{"compound": "Br1 I1 Th1", "space_group": "R3m", "method": "r²SCAN+D4", "remark": "the crystal is unstable", "decomposition energy for loss of solid I [eV per I atom]": 1.81}
{"compound": "Ca2 I6 Th1", "space_group": "P3m1", "method": "r²SCAN+rVV10", "remark": "the crystal is unstable", "decomposition energy for loss of solid I [eV per I atom]": 1.70}
{"compound": "Cs7 I39 Sr17", "space_group": "P1", "method": "r²SCAN+rVV10", "remark": "the crystal is unstable", "decomposition energy for loss of solid I [eV per I atom]": 2.53}
{"compound": "Cs2TiI6", "space_group": "Fm-3m", "method": "rev-vdW-DF2", "decomposition energy for loss of solid I [eV per I atom]": 0.79}
{"compound": "LaTeI", "space_group": "P21/c", "method": "r²SCAN+D4", "remark": "the crystal is unstable", "decomposition energy for loss of solid I [eV per I atom]": 1.76}
{"compound": "I1 Rb2 Sb1 Sr1", "space_group": "P4/nmm", "method": "optB86b-vdW", "remark": "the crystal is unstable", "decomposition energy for loss of solid I [eV per I atom]": 2.81}
{"compound": "I1 Mg1 Rb2 Sb1", "space_group": "P4/nmm", "method": "optB86b-vdW", "remark": "the crystal is unstable", "decomposition energy for loss of solid I [eV per I atom]": 2.96}
{"compound": "Cs5SeI3", "space_group": "P63/mcm", "method": "r²SCAN+rVV10", "remark": "the crystal is unstable", "decomposition energy for loss of solid I [eV per I atom]": 3.34}